## AgHg2AlS4 (No. 121), Sb atom occupying a Hg lattice site (SbHg), 1 in 8
HSE results
theoretical largest spacing between adjacent energy levels near the Fermi level: 1.316 eV
theoretical energy separation between the highest filled and lowest empty states: 0.000 eV

## W2Mo2Se5Te3 (No. 6)
HSE results
theoretical largest spacing between adjacent energy levels near the Fermi level: 1.248 eV
theoretical energy separation between the highest filled and lowest empty states: 1.248 eV